{"compound": "baddeleyite-type hafnium oxide", "system": "N(O)–Li(i) pair, charge +1, spin 1/2, on the O site with 3 Hf at a mean 2.08 Å, about C1 symmetry, nucleus: Hf with 6 O at 2.07 to 2.23 Å, 1 N at 2.15 Å and 1 Li at 2.46 Å, 2.15 Å from the atom with the most spin", "method": "DD-PBE0 on HSE06 geometries", "remark": "this charge is never the stable one; the isotropic part lacks core polarization", "¹⁷⁷Hf isotropic hyperfine parameter a_iso [MHz]": -16.2, "¹⁷⁷Hf dipolar HFC A_dip (A∥ = A_iso + 2A_dip) [MHz]": -0.83}